According to DFT (PBEsol), AlNa₃O₈P₂ (R3) has a static k value of 9.
At the a learned potential, quasi-harmonic to first order, on a structure that the potential relaxed and DFT didn't level, Li2MnZr2Cl12 (P312) shows an average linear thermal expansion coefficient at 300 K (machine-learning potential) of 24.8 ppm/°C, a Grüneisen parameter γ at 300 K (MLIP) of 1.42, an αV KT (300 K, ML potential) of 2.45 MPa/K, a linear thermal expansion coefficient along the a axis at 300 K from a machine-learning potential of 25.1 ppm/°C, a linear thermal expansion coefficient along the b axis at 300 K from a machine-learned potential of 25.1 ppm/°C and a linear thermal expansion coefficient αc at 300 K calculated with a machine learning interatomic potential of 24.2 ppm/°C.
According to r2SCAN+rVV10, BrCdHO (P2₁/c) has a mass per unit volume of 4.92 g/cc, an energy relative to the most stable decomposition products of -21 meV per atom and an atomisation energy per atom of 3.17 eV per atom.
According to r2SCAN meta-GGA, HSeTl (P2₁/m) has a V/N of 25 A^3/atom.
At the r2SCAN meta-GGA level, C₃Ca₃S (P2₁) shows a mass per unit volume of 2.61 g/cc and an energy relative to the most stable decomposition products of 40 meV per atom.
At the r2SCAN meta-GGA level, CNb₃Re₃Si₂ (P6̄2m) shows a V/N of 14 A^3/atom.
At the HSE06 hybrid DFT level, BrHO (P2₁2₁2₁) shows a calculated E_gap of 3.1 eV.
At the r2SCAN meta-GGA level, Cu₂S₄Sn (P3̄m1) shows a V/N of 19 A^3/atom.
At the r2SCAN meta-GGA level, IrLiMgSn (F4̄3m) shows a minimum plasma energy over polarizations of 6.66 eV, a solar-weighted absorptance of a planar surface of 34 %, a −Re(ε)/Im(ε) at a wavelength of 250 nm of 0.00, a reflectance at 250 nm of 32 %, a daylight transmittance at a film thickness of 10 nm of 43 % and a polarization contrast in reflectance at 250 nm of 0 points.
At the HSE06 hybrid DFT level, Na₂S (Pnma) shows a calculated E_gap of 3.2 eV.
According to HSE06 hybrid DFT, Br₃CuK₂ (Pnma) has a calculated lowest direct bandgap of 3.73 eV.
According to r2SCAN meta-GGA, AgBi2S3Cl (P21/m) has a calculated lowest direct bandgap of 1.42 eV.